* clean Si(100)-p(2×2) (buckled dimers) + 10.2 Cl/nm², one impact of a neutral 5 eV H atom, polar angle 0°, aim 0.1 Å from highest Si, trajectory clearing Cl at 1.0 Å above the top by 1.85 Å and Si at the top by 0.10 Å, T_slab = 0 K, depth origin at the host's highest atom, positive downward: r²SCAN molecular dynamics (remark: one trajectory, not a mean) kinetic energy of the slab (at 0.3 fs) 0.00 eV, kinetic energy of the slab (at 2.3 fs) 0.00 eV, kinetic energy of the slab (at 4.4 fs) 0.00 eV, kinetic energy of the slab (at 6.6 fs) 0.00 eV, kinetic energy of the slab (at 8.9 fs) 0.10 eV, kinetic energy of the slab (at 10.6 fs) 0.40 eV
* HfSi2 in #63, isolated [001] wire in vacuum, 0.82 nm in diameter,, wire stoichiometry Hf4Si8, 12 atoms in the 1D unit cell, temperature 300 K, axial current flow: PBEsol + non-self-consistent spin-orbit coupling on rescaled r²SCAN geometries (remark: not checked against measurements; functionals differ widely on its moments) ballistic conductance 3.48 G₀, ballistic conductance per cross-sectional area 0.511 ×10¹⁵ S/m², ratio to the bulk's ballistic conductance per area 1.23, ratio to the bulk's conductivity (at the same constant relaxation time) 0.556
* ZnO(0001) (wurtzite, hydroxylated, 5.6 bridging OH/nm²), C atom (in C8H21N2Sn; bonded to 3 H and N; one of 4 alike) of the adsorbed product of the step O-H* + Sn(tBu)(NMe2)3 → O-Sn(tBu)(NMe2)2* + HNMe2, 0.92 nm⁻² coverage: r²SCAN ΔSCF on r²SCAN+rVV10 geometries (remark: not checked against measurements; the slab has an unscreened polarization field; the product may have lower forms) core-level C 1s binding-energy shift (relative to C bonded to 3 H and N in gaseous Sn(tBu)(NMe2)3) -2.32 eV, initial-state part of the C 1s shift (relative to C bonded to 3 H and N in gaseous Sn(tBu)(NMe2)3) -0.98 eV, final-state (screening) part of the C 1s shift (relative to C bonded to 3 H and N in gaseous Sn(tBu)(NMe2)3) -1.34 eV
* C_O+H near the a-SiO2/a-InGaZnO4 interface (model 2), 3.4 Å from interface 2 on the amorphous InGaZnO4 side: hybrid DFT (HSE06) (remark: one site in one model; includes a wider rearrangement of the stack; its depth differs with its charge; not checked against measurements) binding energy (positive if bound) relative to a free H atom (Fermi level at the CBM of amorphous InGaZnO4) 2.80 eV
* the gas-phase dissociative electron attachment e⁻ + Zr(OMe)3(OSiMe3) → Zr(OMe)3⁻ + OSiMe3: PBE0-D3(BJ)//ωB97X-D3(BJ) (remark: not checked against measurements) thermochemical threshold energy at 0 K 5.30 eV
* RuSi in #221, chromium dopant on a silicon site (Cr_Si), chemical potentials bounded by the elemental phases or spontaneous vacancy formation, competing compounds not considered: optB86b-vdW on r²SCAN geometries (remark: not checked against measurements) solution energy (Ru-rich, Cr from bulk Cr) 0.37 eV, solution energy (Si-rich, Cr from bulk Cr) 0.97 eV
* amorphous indium gallium zinc oxide with an atomic ratio of In:Ga:Zn = 1:3:2, O atom (bonded to 1 In, 1 Ga and 1 Zn; 2.78 Å from the defect) at an O vacancy (charge 0; the missing O was bonded to 2 Ga and 1 Zn; nearest metals Ga at 1.7 Å, Ga at 1.7 Å, Zn at 2.8 Å, Ga at 3.2 Å and Ga at 3.3 Å): HSE06 on r²SCAN geometries (remark: such values missed their lab check; a learned potential made the glass) quadrupole coupling C_Q of ¹⁷O 5.47 MHz
* the reaction Si3H8* + I* → SiH3SiH2SiH2* + HI* on Si-terminated NbSi2(10-12) precovered with 5.2 I per nm², 1.53 nm² cell: optB88-vdW//rev-vdW-DF2 (remark: the same calculation in rev-vdW-DF2 missed its lab check on clean surfaces' barriers; an adsorbed state may be short-lived; the barrier may be too high, as the path starts above the reactants' lowest state; the surface itself rearranges) activation barrier from the separately adsorbed reactants 2.00 eV
* clean surface of Al2O3 in the amorphous phase, O atom (in C2H5O; bonded to C, and to Al of the surface; accepting an H bond from O) of reacted EtOH (split into C2H5O (on Al) and H (on O)), 0.90 nm⁻² coverage: r²SCAN+rVV10 (remark: one small patch, and a learned potential made the glass; other products may be lower) bond length O-C 1.43 Å, bond length O-Al (to the surface) 1.73 Å, hydrogen-bond length from H to its acceptor (accepted from O) 1.57 Å, height above the adsorbate-free surface's top heavy atom 0.7 Å
* amorphous In-Zn oxide (In:Zn = 1:2), O atom (neighbours In at 2.04 Å (which has 5 O), Zn at 2.06 Å (5 O), Zn at 2.12 Å (4 O), In at 2.13 Å (5 O)), defect-free, quenched sample 2, 1 eV broadening, energy scale calibrated to ZnO's measured peak: r²SCAN with half a core hole (remark: such values missed their lab check; a learned potential made the glass) onset of the O K-edge absorption (where the cross-section reaches 0.25 Mb) 531.66 eV, centroid of the O K-edge absorption (over 528 to 548 eV) 538.60 eV, peak energy of the O K-edge absorption (1st of 3 peaks) 533.4 eV, peak energy of the O K-edge absorption (2nd of 3 peaks) 535.2 eV, peak energy of the O K-edge absorption (3rd of 3 peaks) 542.4 eV
* amorphous oxide of In and Ga in the atomic ratio 1:5, O atom (bonded to 1 In and 2 Ga; 2.62 Å from the defect) at interstitial H (charge -1; as H on metal; nearest metals Ga at 1.6 Å, Ga at 2.9 Å, In at 3.4 Å, In at 3.4 Å and Ga at 3.5 Å): DFT (r2SCAN) (remark: such values missed their lab check; a learned potential made the glass; usually not the lowest form at this charge) quadrupole coupling C_Q of ¹⁷O 6.21 MHz, field-gradient asymmetry η 0.48
* reaction Si(CH3)2(OC(CF3)(CHC(CF3)(O)))* → hfac* + Si(CH3)2* on Cu(111), hfac: hexafluoroacetylacetonate: harmonic transition-state theory on r²SCAN+rVV10//rev-vdW-DF2 (remark: the same calculation in rev-vdW-DF2 missed its lab check on barriers) log10 of the forward rate constant in s⁻¹ (200 °C) 5.4, log10 of the forward rate constant in s⁻¹ (300 °C) 7.0, log10 of the forward rate constant in s⁻¹ (400 °C) 8.2, log10 of the backward rate constant in s⁻¹ (300 °C, per site at unit coverages) 11.6